DFT results

Compound, Space group, Theory, Remark, Alloy formation enthalpy from the R3 parent compounds Ag2SrSnCl6 and Au2SrSnCl6 [meV per atom]
AgAuSrSnCl6, R3, DFT-PBEsol, doubtful: the cell and its end members may not have kept one structure, 1.441